First-principles data

Formula  Symmetry  Case  Method  Remark  Formation enthalpy [eV]
ScNi2P2  P-3m1  neutral Ni vacancy, 30-atom cell, from the pure elements  PET-OMat-S (machine-learned potential)  -  1.7
trigonal GaAlTeSe  #156  neutral missing Se atom (V_Se) (site 1 of 4), pure-element reservoirs, 48-atom supercell  rVV10  -  2.7
triclinic Ag7Al3  #1  neutral missing Al atom (V_Al) (site 1 of 3), 30-atom cell, Al-rich growth conditions  HSE06  doubtful: it includes the strain energy of another functional's geometry  0.7
hcp cadmium  -  neutral H interstitial defect (H_i), pure-element reservoirs, 36-atom supercell  MACE-MPA-0 (machine-learned potential)  -  0.7
rhombohedral WMo5N6  #155  neutral missing Mo atom (V_Mo) (site 3 of 3), pure-element reservoirs, 48-atom supercell  r2SCAN  -  -1.2
hexagonal IrCo6Pt  #187  neutral N interstitial defect (N_i), pure-element reservoirs, 24-atom supercell  PBEsol  -  0.3
hexagonal CaMg6In4  #187  neutral missing In atom (V_In) (6-fold site), pure-element reservoirs, 33-atom supercell  PBEsol  -  0.9
hexagonal Ti5P3  #193  neutral P self-interstitial (P_i), 32-atom cell, P-rich growth conditions  r2SCAN  -  -1.6